At the optB86b-vdW on r2SCAN geometries level, interstitial Zn diffusion in hexagonal Ti (titanium) in P6_3/mmc (remark: not checked against measurements; activation energies built on it missed their lab check) shows a migration barrier (in all three dimensions) of 0.47 eV and a migration barrier as a true interstitial, never resting on a host atom's site of 0.10 eV.

According to HSE06, diffusion of C-site Te via C vacancies in diamond (carbon) (path: the lowest for long-range travel, charge 0) (remark: depends on the cell's size) has a migration barrier of 10.95 eV.

At the r2SCAN level, La migration by the interstitial mechanism in zinc-blende InP in F-43m (path: the lowest for long-range travel, charge +3) shows a migration barrier of 0.83 eV.

According to RPBE on r2SCAN geometries, vacancy-mediated migration of Ca in cubic Mo (molybdenum) in Im-3m (on the Mo sublattice, in a pair with one Mo vacancy) (remark: not checked against measurements) has a migration barrier (in all three dimensions) of 1.49 eV, a top of the highest hop in which the guest moves (above the lowest guest-vacancy pair) of 0.24 eV and a solute-vacancy binding energy (positive if they attract) of 0.59 eV.

According to RPBE on r2SCAN geometries, vacancy-mediated migration of Hf in cubic TiRu in Pm-3m (on the Ti sublattice, in a pair with one Ti vacancy) (remark: not checked against measurements; activation energies built on it missed their lab check) has a migration barrier (in all three dimensions) of 2.58 eV and a top of the highest hop in which the guest moves (above the lowest guest-vacancy pair) of 2.58 eV.

According to RPBE on r2SCAN geometries, vacancy-mediated migration of Sn in orthorhombic TiSi2 (titanium disilicide) in Cmcm (replacing silicon, paired with a silicon vacancy, with a < c < b) (remark: not checked against measurements; activation energies built on it missed their lab check) has a migration barrier (along [100]) of 0.79 eV, a upper bound on the migration barrier (within the (010) plane) of 0.80 eV, a upper bound on the migration barrier (in all three dimensions) of 2.23 eV and a top of the highest hop in which the guest moves (above the lowest guest-vacancy pair) of 0.29 eV.

At the RPBE level, diffusion of the pair of substitutional Ta and a vacancy on Si sites along the (114)[1-10] symmetric tilt grain boundary in C11b MoSi2 (remark: not checked against measurements; may depend on the cell's width) shows a migration barrier (along [1-10]) of 2.70 eV and a migration barrier in the easiest direction minus the bulk's of 1.54 eV.

According to RPBE, diffusion of the pair of substitutional Cl and a vacancy on Ru sites along the Σ9 (221)[1-10] symmetric tilt grain boundary in CsCl-type RuAl (remark: not checked against measurements) has a migration barrier (along [1-10]) of 2.71 eV, a migration barrier (along [11-4]) of 4.06 eV, a migration barrier in the easiest direction minus the bulk's of 0.56 eV and a migration barrier in the easiest direction minus the bulk's, plus the segregation energy of -2.15 eV.